Calculations on Ca(OH)2 [P21/c] with r2SCAN+rVV10 yield a ρ_calc of 2.65 g/cm3, a ΔE vs. competing phases of 12 meV per atom and an E_coh per atom of 4.56 eV/atom. Experiment gives Ca(OH)2 (P-3m1) a cohesive energy of 2097.9 kJ/mol (298 K, standard enthalpy of atomisation). Experiment gives Ca(OH)2 (portlandite, P-3m1) a density of 2.24 g/cm³.
With r2SCAN, we obtain for MgV5H6 [C2/m, No. 12] an average volume per atom of 8.8 Å³ per atom.
With r2SCAN+rVV10, we obtain for LaAgGeS4 [Ama2, No. 40] an average volume per atom of 22.8 Å³ per atom.
Calculations on LaBeB [P-6m2, No. 187] with r2SCAN yield a formation energy per atom of 0.01 eV/atom.
Calculations on BaMg2RhH8 [Pmmm, No. 47] with r2SCAN+rVV10 yield a net magnetization of 0.00 μ_B/atom.
Calculations on AgWO2I2 [I-4m2, No. 119] with r2SCAN+rVV10 (remark: the magnetic order is undecided) yield a maximum local moment m_max of 0.38 Bohr magnetons, a net magnetization of 0.00 T, a spin polarization ratio at the Fermi energy (absolute value) of 0.0 % and an energy advantage of parallel spin alignment over the best alternative arrangement of -2 meV per magnetic atom.
Calculations on ZrH3 [Fm-3m, No. 225] with r2SCAN yield a net magnetization of 0.00 μ_B/atom.
Calculations on PbHgBr3 [C2/m] with optB86b-vdW yield a formation energy per atom of -0.63 eV/atom.
With HSE06, we obtain for hexagonal K3Sb a theoretical lowest direct bandgap of 0.98 eV. In experiments on K3Sb (P63/mmc), the band gap is 1.1 eV (hexagonal, n-type photocathode).
With r2SCAN, we obtain for Th2Pt3Te [P4mm] a theoretical band gap of 0.00 eV.
Calculations on K2InSb2 [Pnma] (temperature: 300, mass of: In, mass: 69.7) with Boltzmann equation in r2SCAN+rVV10, with In's mass set to 69.7 yield a share of κ_lat due to interband phonon tunnelling at 300 K (r2SCAN, Boltzmann equation, mass substitution on one element) of 31 %, a 4-phonon to total scattering rate ratio τ_4ph⁻¹/τ_tot⁻¹ for heat-carrying modes with one element's mass rescaled (phonon BTE, r2SCAN, 300 K) of 13 %, a phonon MFP at 50% κL accumulation at 300 K from the r2SCAN BTE with the atomic mass of one element modified of 13.6 nm, an a-axis lattice thermal conductivity κ_lat at 300 K with mass substitution on one element (r2SCAN, phonon BTE) of 0.36 W m⁻¹ K⁻¹, a phonon thermal conductivity along the b axis at T = 300 K from r²SCAN Boltzmann transport calculations with the mass of one atomic species modified of 0.33 W m⁻¹ K⁻¹ and a r²SCAN Boltzmann transport lattice thermal conductivity κ_lat along c at 300 K with an artificial mass for one element of 0.31 W m⁻¹ K⁻¹.
Calculations on AuSb7Te [P3m1] with r2SCAN, for the best-conducting or the mean polarisation yield an energy ħω_pl of the lowest plasma resonance (highest-conductivity or mean polarisation) of 16.02 eV.
With r2SCAN with independent particles and HSE06's gap, we obtain for In3SnPSe3 [P3m1, No. 156] a spread of the absorption onset energy E_onset between polarisations of 0.86 eV.
Calculations on Sb4Te2S [R-3m, No. 166] with rev-vdW-DF2 yield a net magnetization of 0.00 μ_B/atom.
Calculations on InGeSbSe4 [R3m, No. 160] with r2SCAN+rVV10 yield an average volume per atom of 25.0 Å³ per atom.
With r2SCAN, we obtain for Nb3GaN [Cmcm, No. 63] an rms Fermi velocity of 4.22 10⁵ m/s.
Calculations on Hf6AlPb2 [P-62m] with r2SCAN+rVV10 yield a formation energy per atom of -0.24 eV/atom.
Calculations on Tl2Ca2O3 [R-3m, No. 166] with HSE06 yield a theoretical lowest direct bandgap of 2.65 eV, a ρ_calc of 7.00 g/cm3 and a ΔE vs. competing phases of 2 meV per atom.
Calculations on PdInSb [F-43m] with r2SCAN+rVV10 yield a net magnetization of 0.00 μ_B/atom.
Calculations on LuAlF6 [P21/c, No. 14] with r2SCAN yield a net magnetization of 0.00 μ_B/atom.
Calculations on Ni2BeSi [Fm-3m] with PBE yield a formation energy per atom of -0.52 eV/atom.
Calculations on PbO [P213] with r2SCAN+rVV10 yield a shear modulus of elasticity of 20.1 GPa and a Young's modulus of 51.2 GPa.
Calculations on α-NaAlO2 with HSE06 yield an average volume per atom of 9.4 Å³ per atom.
Calculations on sphalerite ZnSe with r2SCAN, averaged at 300 K yield a mean hole effective mass mh* of 0.67 m0. When it is measured, the hole mass is 0.6 m_e (density-of-states).